First-principles data

Compound  System  Theory  Remark  Result
low-density amorphous InGaZnO4 (5.24 g/cm³)  Ga atom (bonded to 4 O; 3.79 Å from the defect) at an O vacancy (charge 0; the missing O was bonded to 1 In, 1 Ga and 1 Zn; nearest metals Ga at 1.4 Å, Zn at 1.8 Å, In at 2.2 Å, Zn at 3.0 Å and In at 3.5 Å)  HSE06 on r2SCAN geometries  such values missed their lab check; a learned potential made the glass  C_Q (e²qQ/h) of ⁷¹Ga 13.3 MHz
amorphous SiO2 of low density  one CH4 molecule, at one cell's lowest site, centred 3.2 Å from the nearest atom of the undisturbed glass, closest contact H to O 2.68 Å  rev-vdW-DF2 on r2SCAN+rVV10 geometries  not checked against measurements; the glass is a bond-switching model  gas insertion energy E_ins (w.r.t. the free gas, negative for binding) -0.27 eV